First-principles data

compound & symmetry & system & functional & remark & result \\
\hline
Sr₂Ir₃O₈ & C2/m & neutral Sr-site vacancy, Sr-rich limit & r²SCAN & - & ΔEf 6.8 eV \\
GdPtP & P-6m2 & Gd and Pt on each other's sites, charge: 0 & r²SCAN & ends as another defect, in which an exchanged atom lies far from the site that it was given & swap energy ΔE_swap for two nearby atoms 6.79 eV \\